Q: What does r2SCAN ΔSCF on r2SCAN+rVV10 geometries give for a Mg atom (bonded to 4 N, and to O of the surface) of intact adsorbed bis(N,N'-diisopropylacetamidinato)magnesium on (101) surface of α-cristobalite SiO2 with a single-silanol density of 4.9 nm⁻² (coverage 0.61 per nm²) (remark: its lab check passed, but had no case like this; its calibration, in a metal, may not carry over; at best metastable, as a reacted form is lower)?
A: The Mg 2p3/2 BE (vs. E_vac of the adsorbate-free surface, one-point calibration to experiment) is 55.74 eV.